Calculated properties

Q: What does r2SCAN meta-GGA give for V_Bi× in tetragonal MgPt₆Bi (#123) (32-atom cell)?
A: The mean outward NN displacement Δr around the defect is -0.113 Å and the maximum host-atom displacement is 0.171 Å.

Q: What does r2SCAN meta-GGA give for InAu2SbBi2 (R3m)?
A: The volume is 27.2 Å3/atom.

Task: estimate the HSE06 hybrid DFT result for the (101) surface of Hf3Ru2Ir (P4/mmm) (9.2 Å film).
Answer: density of electronic states g(E) within roughly 0.2 eV on either side of the Fermi level 0.340 states/eV per atom

Q: What does PET-OMat-S (machine-learned potential) give for tetragonal Pt₄Ni₄Ga (#139) (remark: without LO-TO splitting)?
A: The highest Γ-point phonon frequency is 239 cm^-1.

Task: estimate the r2SCAN+rVV10 result for a (100)-oriented surface of CrB-type YGe (4.2 Å film).
Answer: E_vac − EF 3.85 eV

Q: What does DFT (PBEsol) give for a (110)-oriented surface of orthorhombic Mo₂RhNi (#47) (4.4 Å film)?
A: The specific surface energy is 2.58 J/m².

Q: What does PET-OMat-S (machine-learned potential) give for cubic NiCuAl₂ (#225)?
A: The volume is 12.5 Å3/atom.

Task: estimate the DFT (PBEsol) result for Mg_Sn× in rhombohedral Mg₄Ag₃Sn (#166) (32-atom cell).
Answer: density of electronic states g(E) within roughly 0.4 eV on either side of the Fermi level 0.287 states/eV per atom

Task: estimate the r2SCAN meta-GGA result for trigonal Ti₄CuNiAl₆ (#164) (remark: doubtful).
Answer: alloy formation enthalpy from the P63/mmc parent compounds Ti₂NiAl₃ and Ti₂CuAl₃ -0.784 meV per atom

Q: What does r2SCAN meta-GGA give for orthorhombic PtSbSe (#31)?
A: The lattice parameter a is 4.072 Å, the cell length b is 5.247 Å, the lattice parameter c is 6.351 Å, the density is 9.688 g cm⁻³, the mean nearest-neighbor separation is 2.619 Å and the mean nearest-neighbour (NN) distance of antimony for a coordination number of 4 is 2.654 Å.

Task: estimate the N12 result for a (100)-oriented surface of tetragonal LaInOSe₂ (#129) (8.2 Å film).
Answer: CBM depth below vacuum 2.97 eV

Task: estimate the HSE06 hybrid DFT result for the (001) surface of Mo (Pm-3n) (10.6 Å film) (remark: doubtful: it includes the strain energy of another functional's geometry).
Answer: specific surface energy 3.23 J/m²
Experimentally, Mo (Im-3m) has a mean surface energy of 1.96 J/m² (solid at melting point).